When substitutional niobium on the magnesium site in B1 magnesium selenide (1 in 16) is calculated with mBJ, the calculated width of the largest electronic gap close to E_F is 1.666 eV and the calculated E_gap (HOMO-LUMO) is 0.970 eV. Experiment gives undoped MgSe (zinc blende, F-43m) a band gap of 4.05 eV (300 K).

When the BaCaAu₂(1 1 0) surface [#123] (5.3 Å film) is calculated with DFT (r2SCAN), the D(E) averaged from about 0.2 eV below to about 0.2 eV above E_F is 0.703 states/eV per atom.

When the (110) surface of Fe3Co2Pt4Ni [Pmm2] (6.4 Å film) is calculated with hybrid DFT (HSE06), the calculated band gap is 0.00 eV.

When a sheet of Ga2S2Te is calculated with DFT (PBEsol), the D(E) averaged from about 0.4 eV below to about 0.4 eV above E_F is 0.266 states/eV per atom.

When the Sc₃Ir₂Zn(1 1 0) surface [#123] (6.7 Å film) is calculated with DFT (r2SCAN) (remark: doubtful), the D(E) averaged from about 0.2 eV below to about 0.2 eV above E_F is 0.691 states/eV per atom.

We ran hybrid DFT (HSE06) on the (11-20) surface of SrCuBi [P-6m2] (4.5 Å film) (remark: doubtful: it includes the strain energy of another functional's geometry) and found that its γ_surf is 0.64 J/m2.

When GdYSc₂O₆ [#31] is calculated with SCAN+rVV10 (remark: doubtful: it includes the strain energy of another functional's geometry), the formation energy is -3.95 eV/atom.

We ran hybrid DFT (HSE06) on the CaRhP(0 0 1) surface [#198] (9.2 Å film) and found that its D(E) averaged from about 0.2 eV below to about 0.2 eV above E_F is 0.425 states/eV per atom.

When the Ca₂MgPd₂(0 1 0) surface [#71] (11.7 Å film) is calculated with SCAN+rVV10, the D(E) averaged from about 0.2 eV below to about 0.2 eV above E_F is 0.463 states/eV per atom.

When substitutional carbon on the zinc site in LN-type zinc metatitanate (1 in 8) is calculated with DFT (r2SCAN) (remark: doubtful: two programs disagree under PBEsol), the M_tot per cell is 2 μ_B and the max. atomic spin moment m_s is 0.439 μ_B.

When PtNi₂Ga [#119] is calculated with TASK, the D(E) averaged from about 0.2 eV below to about 0.2 eV above E_F is 1.186 states/eV per atom and the mean Fermi speed is 2.334 10⁵ m/s.

When Pd₅Pt₃Zn₃ [#8] is calculated with PET-OMAD-S (machine-learned potential), the transverse elastic wave velocity in the polycrystal is 1.923 km s⁻¹ and the Debye temperature from elastic constants is 266.1 K.

When the Co₂AlGe₂(0001) surface [#164] (9.4 Å film) is calculated with DFT (r2SCAN), the electron work function is 4.78 eV.

When BaCa₄Zn [#123] is calculated with SOGGA, the D(E) averaged from about 0.4 eV below to about 0.4 eV above E_F is 1.175 states/eV per atom.

We ran hybrid DFT (HSE06) on a neutral vacancy on the strontium sublattice in SrPdZnGa₂ [#119] (25-atom cell) and found that its D(E) averaged from about 0.4 eV below to about 0.4 eV above E_F is 0.372 states/eV per atom.

When the (1 0 0) facet of Sr₃As₂ (strontium arsenide) [#71] (9.1 Å film) is calculated with HISS+SOC (remark: doubtful: the gap is so narrow that the bands may be crossed or inverted), the calculated smallest direct gap is 0.068 eV.

We ran rMS-RPBEl on substitutional niobium on the tantalum site (site 1 of 2) in TiTa₂WN₄ [#156] (1 in 8) (remark: doubtful: it includes the strain energy of another functional's geometry) and found that its substitution energy E_sub is -0.14 eV.

We ran MACE-MPA-0 (machine-learned potential) on Fe₆Co₂Pd₃Ni [#99] and found that its incompressibility is 166 GPa.

We ran MS0 on substitutional antimony on the silicon site in high-pressure clinoenstatite (magnesium metasilicate) (1 in 12) (remark: doubtful: it includes the strain energy of another functional's geometry) and found that its substitution energy E_sub is 6.56 eV.

We ran DFT (r2SCAN) on the Pd₇Au₅(1 0 0) surface [#12] (6.4 Å film) and found that its mean distance to the closest neighbouring atom is 2.789 angstrom, its film thickness t from the outermost nuclear positions is 4.934 angstrom and its minimum interatomic distance is 2.774 angstrom.

When Ca₂Ni₆Cu₃Ag [#44] is calculated with DFT (r2SCAN), the D(E) averaged from about 0.4 eV below to about 0.4 eV above E_F is 0.936 states/eV per atom and the energy relative to the composition-weighted average of CaNi₃Cu₂ and CaNi₃Ag₂ in their P6/mmm forms is 10.19 meV/atom.

When the (100) surface of EuAu2Ge2 [I4/mmm] (8.8 Å film) is calculated with DFT (r2SCAN), the magnetic moment is 1.39 μ_B/atom.

When the TiV₂(1 1 0) surface [#139] (6.4 Å film) is calculated with hybrid DFT (HSE06), the calculated band gap is 0.00 eV.

We ran hybrid DFT (HSE06) on a (001) film of Sc2TaNbGe2 (about 15 Å thick, with Zr for the outermost Sc) and found that its D(E) averaged from about 0.2 eV below to about 0.2 eV above E_F is 0.798 states/eV per atom.

When the (110) surface of LaScPd2 [P4/mmm] (11.9 Å film) is calculated with DFT (LDA), the D(E) averaged from about 0.2 eV below to about 0.2 eV above E_F is 0.928 states/eV per atom.

We ran hybrid DFT (HSE06) on the neutral oxygen self-interstitial in Cr₂TiO₄ [#70] (28-atom cell, from the pure elements) and found that its ΔE_f is -1.30 eV.

When a neutral aluminum antisite on the magnesium site in Mg₂Al₄Si₅O₁₈ [#66] (58-atom cell) is calculated with DFT (LDA), the calculated width of the largest electronic gap close to E_F is 4.683 eV and the calculated E_gap (HOMO-LUMO) is 0.000 eV.

We ran hybrid DFT (HSE06) on TaNi₄Cu [#216] and found that its D(E) averaged from about 0.4 eV below to about 0.4 eV above E_F is 0.475 states/eV per atom.

We ran PET-OMat-S (machine-learned potential) on the Pt₂NiAg(11-20) surface [#166] (8.2 Å film) and found that its γ_surf is 1.72 J/m2.

We ran HISS on the (10-10) surface of La3AuGa3Ge2 [P-62m] (12.6 Å film) and found that its electron work function is 2.62 eV.

When the LiRhSe₂(10-10) surface [#164] (13.0 Å film) is calculated with DFT (r2SCAN), the calculated band gap is 0.38 eV.

We ran r2SCAN+rVV10 on HfZrSn [#129] and found that its D(E) averaged from about 0.2 eV below to about 0.2 eV above E_F is 0.698 states/eV per atom.